First-principles data

## Ba2CuN2(100) in I4/mmm, no. 139, t_film = 4.0 Å
HSE12s results
WF: 1.64 eV

## Hf2CN4(11-20) in P-3m1, no. 164, t_film = 7.0 Å
mTASK results
E_vac − E_CBM: 1.37 eV

## ordered Ba0.25Sr0.5Ca0.25Se in P2/m, no. 10, neutral selenium monovacancy (next to 2 Ba, 1 Ca and 3 Sr), 32-atom supercell, elemental reference states
PET-OMat-S (machine-learned potential) results
defect formation energy: 4.33 eV

## ordered AgIn0.5Al0.5Te2 in I-4, no. 82, lead on the indium site, 1 in every 5 substituted
LC-ωPBE results
remark: doubtful
computed widest DOS gap near the Fermi level E_F: 4.418 eV
computed energy gap between occupied and unoccupied states: 4.418 eV

## SrCa5O6 in C2/m, no. 12, bismuth on the calcium site (site 1 of 3), 1 in every 15 substituted
DFT-LDA results
remark: doubtful: it includes the strain energy of another functional's geometry
ΔE_sub: 6.31 eV

## V6AlGe in Pm-3, no. 200
HSE results
electronic density of states near the Fermi level (within about 0.4 eV): 0.741 states/eV per atom
spin polarisation near the Fermi level: -41.78 %
maximum local spin moment: 0.373 μB

## Na2LaTlI6 in R3, no. 146, neutral sodium monovacancy (site 2 of 2), calculated in a cell of 30 atoms
GGA-PBEsol results
remark: doubtful: the moment doesn't fit the electron count, so bands are partly filled on this k-mesh
total spin magnetic moment of the cell: 0.555 μB
maximum local spin moment: 0.102 μB

## NbCr in Pm-3m, no. 221, neutral niobium monovacancy, Cr-rich case, periodic cell with 32 atoms
r2SCAN-L results
remark: doubtful: it includes the strain energy of another functional's geometry
defect formation energy: 4.70 eV

## inverse perovskite Ba3PbO, arsenic on the lead site, 1 in every 7 substituted
GGA-PBEsol results
ΔE_sub: -0.45 eV

## ZrRh3Ge2 in P6_3/mmc, no. 194
optB86b-vdW results
electronic density of states near the Fermi level (within about 0.4 eV): 0.367 states/eV per atom

## Rh5Zn in P4/mmm, no. 123
SevenNet-0 (machine-learned potential) results
volume: 14.3 Å^3/atom

## Nb4Ru in C2/m, no. 12
WC results
remark: doubtful: it includes the strain energy of another functional's geometry
formation energy: -0.13 eV per atom

## Sr2SnTe3 in C2/c, no. 15
r²SCAN results
electron band mass: 0.22 m_e

## Ir8Pt(101) in I4/mmm, no. 139, t_film = 13.9 Å
HSE results
remark: doubtful: it includes the strain energy of another functional's geometry
surface energy γ: 3.15 J m-2

## RuRh2Pt6 in C2/m, no. 12
GGA-PBEsol results
formation energy: 0.00 eV per atom

## PdGeTe in P2_13, no. 198, neutral palladium monovacancy, calculated in a cell of 24 atoms
MS-PBEl results
electronic density of states near the Fermi level (within about 0.4 eV): 0.339 states/eV per atom

## Sc4BBrCl4 in C2/m, no. 12, neutral native boron interstitial, calculated in a cell of 30 atoms
GGA-PBEsol results
electronic density of states near the Fermi level (within about 0.4 eV): 0.362 states/eV per atom

## ordered CsRb2Au3Sb0.5As1.5 in Pm, no. 6
GGA-PBEsol results
volume: 30.7 Å^3/atom

## ScTi3In3(0001) in P6_3/m, no. 176, t_film = 9.4 Å
PET-MAD-S 1.6 (machine-learned potential) results
surface energy γ: 1.25 J m-2

## SrAg2GaGe in I4mm, no. 107
GGA-PBEsol results
lowest optical phonon frequency at Γ (imaginary shown as negative): 50.19 cm⁻¹

## BaRh6Ge4 in P-6m2, no. 187, neutral nitrogen at an interstitial site, 33-atom supercell, elemental reference states
r2SCAN+SOC results
remark: doubtful: it includes the strain energy of another functional's geometry
defect formation energy: 2.14 eV

## Zn2NBr(100) in Pna2_1, no. 33, t_film = 9.3 Å
GGA-PBEsol results
VBM depth below vacuum: 5.72 eV

## Ti4TaRu in C2/m
optB88-vdW results
electronic density of states near the Fermi level (within about 0.2 eV): 1.212 states/eV per atom

## Zr2Ti2CrN5 in I4/mmm, neutral N vacancy (next to 1 Cr, 1 Ti and 4 Zr), 50-atom cell, from the pure elements
HSE results
remark: doubtful: it includes the strain energy of another functional's geometry
defect formation energy: 2.76 eV